DFT results

1. MgZnS2 (P-4m2, #115): GW (G0W0@HSE06) calculated smallest direct gap 4.637 eV
2. Zn3SnSeTe3 (R3m): MACE-MPA-0 (machine-learned potential) (remark: without LO-TO splitting) top optical phonon 138 cm⁻¹
3. BaCoNi3O8 (R-3m, #166): HSE06 hybrid DFT energy of formation -1.29 eV per atom
4. Cu2InSn (Cmmm, #65): PET-OMat-S (machine-learned potential) (remark: doubtful: it relaxed to a cell whose proportions differ from the given one's by over 8%; without LO-TO splitting) top optical phonon 157 cm⁻¹
5. Ta4AlSn (I422): r2SCAN meta-GGA volume 18.2 Å³ per atom
6. SrInGaO4 (Imma, #74): evGW0@r²SCAN calculated smallest direct gap 3.630 eV
7. Ta3PdPt2 (P4/mmm, #123): EAM (force field) (remark: doubtful: it relaxed to a cell whose proportions differ from the given one's by over 8%; without LO-TO splitting) top optical phonon 151 cm⁻¹
8. TaPCl (Cm): MS0 density of states within about 0.2 eV of the Fermi level 0.281 states/eV per atom
9. YAlTa2O8 (I-4): DFT (PBEsol) mean electron mass 1.32 electron masses
10. TiZr2CrN4 (R3m, #160): PET-OMat-S (machine-learned potential) volume 10.6 Å³ per atom
11. Ca2MgRhO6 (R-3, #148), -1.2% isotropic strain within the (0001) plane: OFR2 (remark: not the ground state) net moment 0.27 μB per atom
12. Pt2PdCo3 (P3m1): DFT (PBEsol) (remark: without LO-TO splitting) top optical phonon 294 cm⁻¹
13. Ir2Si (P-62m, #189): MS-B86bl density of states within about 0.2 eV of the Fermi level 0.881 states/eV per atom
14. RhAgIr6 (P4/mmm): HSE06 hybrid DFT density of states within about 0.2 eV of the Fermi level 0.898 states/eV per atom, shear modulus (Hill average) 152.6 GPa, Young's modulus (Hill average) 396.1 GPa, elastic constant C11 505.6 GPa, elastic constant C12 245.3 GPa, elastic constant C13 241.1 GPa
15. Fe2CoNiGe8 (Immm, #71), +1.6% isotropic strain within the (010) plane: OFR2 net moment 0.11 μB per atom
16. Cu2ZnSiS4 (Pc), -0.5% uniaxial strain along [100]: HSE06 hybrid DFT calculated smallest direct gap 3.132 eV [experiment: unstrained Cu2ZnSiS4 (wurtz-stannite, Pmn21): smallest direct gap = 3.32 eV (300 K)]